First-principles data

Crystal & Space group & Method & Electron effective mass [mₑ] \\
\hline
CaSnC$_2$O$_6$ & R$\bar{3}$ & r2SCAN & 1.16 \\